DFT results

Crystal & System & Theory & Remark & pKa (25 °C) \\
\hline
acid ionization [La(C$_2$H$_5$O$_7$P$_2$)(H$_2$O)$_5$](aq) ⇌ H⁺(aq) + [La(C$_2$H$_4$O$_7$P$_2$)(H$_2$O)$_5$]⁻(aq) & ligand, in any protonation state: 1-hydroxyethane-1,1-diphosphonate & LC-ωPBE-D3(BJ)/SMD//B3LYP-D4 with no outer waters and a literature proton hydration energy & the same calculation in ωB97M-V/SMD missed its lab check; the method's mean absolute error on like measurements is 4.1 log units & 12.3 \\
formation of [TaO(C$_6$H$_5$O$_7$)(OH)$_2$]²⁻(aq) and H⁺(aq) from [Ta(C$_6$H$_5$O$_7$)(OH)$_3$]⁻(aq) & ligand, in any protonation state: citrate & ωB97M-V/C-PCM//B3LYP-D4 with no outer waters and a literature proton hydration energy & the same calculation in ωB97M-V/SMD missed its lab check & 7.2 \\
formation of neutral [Au(C$_6$H$_4$N$_3$)(H$_2$O)] and H⁺ from the [Au(C$_6$H$_5$N$_3$)(H$_2$O)]⁺ cation in water & ligand, in any protonation state: benzotriazole & PBE0-D3(BJ)/SMD//B3LYP-D4 with 12 explicit outer waters & the same calculation in ωB97M-V/SMD missed its lab check; the method's mean absolute error on like measurements is 2.2 log units & 2.8 \\
the aqueous equilibrium [LaF2(H2O)6]⁺ ⇌ [LaF2(OH)(H2O)5] + H⁺ & - & ωB97M-V/C-PCM//B3LYP-D4 with no outer waters and a literature proton hydration energy & the same calculation in ωB97M-V/SMD missed its lab check & 15.2 \\